[PBEsol] AlB2 (space group P6/mmm) (remark: doubtful): phonon resistivity ρph perpendicular to c at T = 300 K = 3.796 uOhm cm, c-axis ρe-ph at 300 K = 3.264 uOhm cm, electron-phonon coupling constant λ = 0.424